Zr4Bi3 (I-43d) by DFT-r2SCAN => mean Bader basin volume V_Bader of Zr 18.4 Å³, mean Bader basin volume V_Bader of Bi 32.8 Å³
CuAlSnS4 (Imma) by DFT-r2SCAN => mean Bader basin volume V_Bader of Cu 14.4 Å³, mean Bader basin volume V_Bader of Al 4.8 Å³, mean Bader basin volume V_Bader of Sn 14.3 Å³, mean Bader basin volume V_Bader of S 24.8 Å³